Calculated properties

rev-vdW-DF2 gives TiMoSe2S2 (#187) (2:2 superlattice) an E_form of -1.01 eV atom⁻¹.
GGA-PBEsol gives Ag (remark: doubtful) a DOS within ~0.4 eV of E_F of 0.261 states/eV per atom.
GGA-PBEsol predicts that ordered Hg0.5Zn0.5Se0.25S0.25Te0.5 (#156) (1:1 superlattice) has an average volume per atom of 27.5 Å³/atom.
DFT-LDA gives FeCo2CSn (P4/mmm) (remark: doubtful) an average volume per atom of 10.5 Å³/atom.
PET-OMat-S (machine-learned potential) predicts that ordered In0.5Ga0.5Sb (#156) (1:1 superlattice) has a bulk modulus of 39 GPa.
RPBE gives Cu4O2SeS (#4) (2:2 superlattice) (remark: doubtful: it includes the strain energy of another functional's geometry) an E_form of -0.16 eV atom⁻¹.
CHGNet 0.3.0 (machine-learned potential) gives ordered Mg0.5Zn0.5O (#156) (3:3 superlattice) an average volume per atom of 12.4 Å³/atom.
PBE+D3(BJ) predicts that SbAsS2I2 (#11) (2:2 superlattice) has an average distance from Sb to its 3 nearest neighbors of 2.618 Å and an average distance from As to its 3 nearest neighbors of 2.470 Å.
rev-vdW-DF2 gives a sheet of NbSe2 (bilayer, 180° twist, Se on top of Nb) a workfunction of 5.76 eV.
GGA-PBE gives BaAgAs (#194) a shear modulus (VRH average) of 29.02 GPa, a VRH Young's modulus of 71.44 GPa, an elastic stiffness constant C11 of 98.63 GPa, an elastic stiffness constant C12 of 30.60 GPa, an elastic stiffness constant C13 of 21.23 GPa and an elastic stiffness constant C33 of 65.04 GPa.
GW (G₀W₀@PBE) predicts that tetragonal PbTiO3 has a calculated electronic band gap of 3.79 eV.
r2SCAN+rVV10 predicts that a sheet of ordered GaTe0.5Se0.5 (2L, parallel, top-layer Te over bottom-layer Se) (remark: doubtful) has a conduction band minimum below the vacuum level of 4.47 eV.
r²SCAN gives MnPtPdNi (Pmmm) a net magnetization of 1.31 μ_B/atom.
MACE-MPA-0 (machine-learned potential) predicts that IrPtCo2Si4 (Pm) (2 + 2 superlattice) has an average volume per atom of 13.3 Å³/atom.
PET-OMat-S (machine-learned potential) gives NiFe2Co (#187) an elastic stiffness constant C44 of 38.87 GPa and a highest phonon frequency at q = 0 for the cell used in the calculation of 276.0 1/cm.
SevenNet-0 (machine-learned potential) predicts that CdAlGaS4 (I-4) (1 + 1 superlattice) has a shear modulus (VRH average) of 19.30 GPa, a VRH Young's modulus of 48.88 GPa, an elastic stiffness constant C11 of 49.94 GPa, an elastic stiffness constant C12 of 23.27 GPa, an elastic stiffness constant C13 of 28.67 GPa and an elastic stiffness constant C33 of 54.16 GPa.